Simulation summary

- (010)-oriented IrLa₂Mg₄Rh surface (space group Amm2), 6.2 Å film: PET-OMAD-S (machine-learned potential) surface energy σ 0.98 J/m^2
- (101̄0)-oriented Al₆La₂Zn₃ surface (space group P6̄2m), 20.1 Å film: DFT-HSE06 (remark: doubtful: it includes the strain energy of another functional's geometry) surface energy σ 1.35 J/m^2
- CaAgGe2 (space group Pnma), (001) surface, 11.1 Å film: DFT-r2SCAN surface energy σ 0.46 J/m^2
- SrHOBr (space group P63mc), (11-20) surface, 4.1 Å film: r2SCAN+D3(BJ) surface energy σ 0.52 J/m^2
- (0001)-oriented Mo₂Ta₅ surface (space group R3̄m), 6.5 Å film: DFT (LDA) (remark: doubtful: it includes the strain energy of another functional's geometry) surface energy σ 3.62 J/m^2
- Ir3RhCo4 (space group R3m), (11-20) surface, 6.6 Å film: DFT-r2SCAN surface energy σ 2.57 J/m^2
- (110)-oriented Co₄PdSc₅ surface (space group P4/mmm), 4.3 Å film: MACE-MPA-0 (machine-learned potential) surface energy σ 1.29 J/m^2
- (101)-oriented As₂CsRh₂ surface (space group I4/mmm), 3.8 Å film: SevenNet-l3i5 (machine-learned potential) surface energy σ 0.66 J/m^2